{"formula": "thermal (plasma-free) ALD of Rh on Rh(211), Rh(CH₂CHCH₂)(CO)₂ + O₃ chemistry", "case": "doses: 10 Pa for 2 s then 100 Pa for 10 s, with 5 s purges", "xc": "a mean-field microkinetic model on RPBE//rev-vdW-DF2 (worse than guessing on published processes)", "remark": "this model missed its lab check; every site acts as a step edge in the model; the precursor already loosens a ligand as it lands; the model has no sink for the precursor's carbon, so any that stays limits growth; saturation is unsure, as dense layers rebuild the surface; self-limited growth", "net Rh deposition per ALD cycle at 200 °C [atoms/nm²]": 19}